Simulation summary

* polar orthorhombic (Pca21) HfO2 with Yb on 6.25% of the cation sites and compensating vacancies on 1.56% of the O sites, stress-free, one quasi-random Hf30Yb2O63 cell, uniform polarization reversal with the polar and spacer layers swapping roles: r2SCAN (remark: not checked against measurements; another path to the same state is lower) polarization reversal barrier 71.9 meV per formula unit
* Mg-Ti co-doped wurtzite GaN with 12.5% Mg and 12.5% Ti on the cation sites, σ = 0, Ga36Mg6Ti6N48 SQS (one configuration), lowest path found for P reversal of 48 f.u., no constraint on the path: r²SCAN+rVV10 (remark: not checked against measurements) polarization reversal barrier 86.8 meV per formula unit
* w-ZnO:Mg with Mg at 58.3% of cation sites, zero external stress, single Mg28Zn20O48 SQS cell, concerted ferroelectric switching via layered hexagonal geometry: LDA (remark: not checked against measurements) polarization reversal barrier 22.9 meV per formula unit, ΔE(reversed − initial), same dopant site occupancy -0.1 meV per formula unit
* orthorhombic Pca2₁ Hf0.25Zr0.75O2, no applied stress, Zr24Hf8O64 quasirandom supercell (one configuration), homogeneous reversal via polar-spacer layer interchange: r²SCAN+rVV10 (remark: not checked against measurements; another path to the same state is lower) polarization reversal barrier 102.7 meV per formula unit
* ZrO2:Ti (Pca2₁, Ti on 6.25% of cation sites), (001) film, εxx = εyy = +2%, single SQS cell (Zr30Ti2O64), lowest unconstrained switching pathway found, 32 f.u. switched: LDA (remark: not checked against measurements; the path passes a structure below both polar states; its saddle is one of uniform reversal) polarization reversal barrier 8.6 meV per formula unit
* polar orthorhombic (Pca21) ZrO2 with Sn on 12.5% of the cation sites, stress-free, one quasi-random Zr28Sn4O64 cell, uniform polarization reversal with the polar and spacer layers swapping roles: r2SCAN (remark: not checked against measurements; another path to the same state is lower) polarization reversal barrier 32.7 meV per formula unit
* gadolinium-doped ZrO2 in the polar Pca2_1 phase, Gd on 6.25% of cation sites with compensating V_O on 1.56% of O sites, (001)-oriented film at 0% epitaxial strain, biaxial, one Zr30Gd2O63 special quasirandom structure, uniform switching through the t-phase: r²SCAN+rVV10 (remark: not checked against measurements) polarization reversal barrier 28.3 meV per formula unit, ΔE(reversed − initial), same dopant site occupancy 16.4 meV per formula unit, Psp (half the switching charge along c) 47.6 μC/cm2
* zinc-doped Hf0.5Zr0.5O2 in the polar Pca2_1 phase, Zn on 3.12% of cation sites with compensating V_O on 1.56% of O sites, σ = 0, Zr16Hf15ZnO63 SQS (one configuration), lowest path found for P reversal of 32 f.u., no constraint on the path: HSE06 on r²SCAN+rVV10 geometries (remark: not checked against measurements) polarization reversal barrier 37.2 meV per formula unit
* polar orthorhombic (Pca21) Hf0.5Zr0.5O2 with Sc on 6.25% of the cation sites and compensating vacancies on 1.56% of the O sites, (001) film at +3% biaxial strain, one quasi-random Hf15Zr15Sc2O63 cell, uniform polarization reversal with the polar and spacer layers swapping roles: HSE06 on r²SCAN+rVV10 geometries (remark: not checked against measurements; the path passes a structure below both polar states; probably an upper bound; may be too low, as this method's own top may lie elsewhere) polarization reversal barrier 1.0 meV per formula unit
* w-AlN:Dy with Dy at 4.17% of cation sites, σ = 0, Al46Dy2N48 SQS (one configuration), lowest path found for P reversal of 48 f.u., no constraint on the path: r2SCAN (remark: not checked against measurements) polarization reversal barrier 80.1 meV per formula unit
* wurtzite Al0.75Sc0.25N with Y on 16.7% of the cation sites, (0001) film at +3% biaxial strain, one quasi-random Al28Sc12Y8N48 cell, uniform polarization reversal through the layered hexagonal structure: r²SCAN+rVV10 (remark: not checked against measurements) polarization reversal barrier 99.8 meV per formula unit, ΔE(reversed − initial), same dopant site occupancy 2.4 meV per formula unit
* w-GaN:Yb with Yb at 33.3% of cation sites, zero external stress, single Ga32Yb16N48 SQS cell, concerted ferroelectric switching via layered hexagonal geometry: r2SCAN (remark: not checked against measurements) polarization reversal barrier 247.9 meV per formula unit, ΔE(reversed − initial), same dopant site occupancy 1.4 meV per formula unit, Psp (half the switching charge along c) 109.4 μC/cm2
* magnesium-doped Hf0.5Zr0.5O2 in the polar Pca2_1 phase, Mg on 3.12% of cation sites with compensating V_O on 1.56% of O sites, (001)-oriented film at -1% epitaxial strain, biaxial, one Zr16Hf15MgO63 special quasirandom structure, uniform switching in which polar layers become spacers and vice versa: PBEsol (remark: not checked against measurements) polarization reversal barrier 55.6 meV per formula unit, ΔE(reversed − initial), same dopant site occupancy 21.4 meV per formula unit, Psp (half the switching charge along c) 53.6 μC/cm2
* polar Pca2₁ phase of HfO2 with 3.12 cat.% Sc and 3.12 cat.% Nb, stress-free, single Hf30ScNbO64 special quasirandom structure, collective polarization reversal through the nonpolar tetragonal intermediate: PBEsol (remark: not checked against measurements) polarization reversal barrier 75.2 meV per formula unit, ΔE(reversed − initial), same dopant site occupancy -0.2 meV per formula unit, Psp (half the switching charge along c) 54.6 μC/cm2
* HfO2:Ti (Pca2₁, Ti on 18.8% of cation sites), σ = 0, Hf26Ti6O64 SQS (one configuration), lowest path found for P reversal of 32 f.u., no constraint on the path: r²SCAN+rVV10 (remark: not checked against measurements; the saddle is unconfirmed) polarization reversal barrier 29.3 meV per formula unit
* polar o-phase of Hf0.5Zr0.5O2 (Pca2_1) with Ge substituting 3.12% of the cations and 1.56% of the O sites left vacant without charge compensation, stress-free, single Zr16Hf15GeO63 special quasirandom structure, collective polarization reversal through the Pbcm intermediate with oxygen crossing the cation planes: PBEsol (remark: not checked against measurements) polarization reversal barrier 144.5 meV per formula unit, ΔE(reversed − initial), same dopant site occupancy 1.1 meV per formula unit, Psp (half the switching charge along c) 68.3 μC/cm2
* Al–Sc co-doped polar o-phase ZrO2 (Pca2_1) with Al on 3.12% and Sc on 3.12% of cation sites, compensated by vacancies on 1.56% of O sites, no applied stress, Zr30AlScO63 quasirandom supercell (one configuration), homogeneous reversal via polar-spacer layer interchange: LDA (remark: not checked against measurements) polarization reversal barrier 37.8 meV per formula unit, ΔE(reversed − initial), same dopant site occupancy 24.8 meV per formula unit, Psp (half the switching charge along c) 50.2 μC/cm2
* Mg-Ta co-doped wurtzite GaN with 25% Mg and 12.5% Ta on the cation sites, σ = 0, Ga30Mg12Ta6N48 SQS (one configuration), lowest path found for P reversal of 48 f.u., no constraint on the path: r²SCAN+rVV10 (remark: not checked against measurements) polarization reversal barrier 79.1 meV per formula unit
* wurtzite AlN with Gd on 8.33% of the cation sites, (0001) film at -2% biaxial strain, one quasi-random Al44Gd4N48 cell, lowest unconstrained path found for polarization reversal in 48 formula units: PBEsol (remark: not checked against measurements) polarization reversal barrier 72.3 meV per formula unit
* wurtzite GaN doped with Ge (6.25% of cation sites), charge-compensated by cation vacancies (2.08% of cation sites), σ = 0, Ga44Ge3N48 SQS (one configuration), lowest path found for P reversal of 48 f.u., no constraint on the path: r2SCAN (remark: not checked against measurements) polarization reversal barrier 95.8 meV per formula unit
* Mg-Ti co-doped wurtzite AlN with 8.33% Mg and 8.33% Ti on the cation sites, σ = 0, Al40Mg4Ti4N48 SQS (one configuration), lowest path found for P reversal of 48 f.u., no constraint on the path: PBEsol (remark: not checked against measurements) polarization reversal barrier 76.5 meV per formula unit
* w-Al0.67Sc0.33N:Ga with Ga at 8.33% of cation sites, (0001) film, εxx = εyy = -1%, single SQS cell (Al28Sc16Ga4N48), lowest unconstrained switching pathway found, 48 f.u. switched: r2SCAN (remark: not checked against measurements) polarization reversal barrier 69.8 meV per formula unit
* orthorhombic Pca2₁ Hf0.5Zr0.5O2, (001) film, εxx = εyy = +1%, single SQS cell (Hf16Zr16O64), lowest unconstrained switching pathway found, 32 f.u. switched: PBEsol (remark: not checked against measurements; the path passes a structure below both polar states; the saddle is unconfirmed) polarization reversal barrier 21.9 meV per formula unit
* scandium-doped ZrO2 in the polar Pca2_1 phase, Sc on 6.25% of cation sites with compensating V_O on 1.56% of O sites, ε = +1% (biaxial), (001) film, Zr30Sc2O63 SQS supercell, uniform P reversal, oxygen moving across the cation planes via a Pbcm structure: r2SCAN (remark: not checked against measurements) polarization reversal barrier 150.1 meV per formula unit, ΔE(reversed − initial), same dopant site occupancy 1.7 meV per formula unit, Psp (half the switching charge along c) 69.1 μC/cm2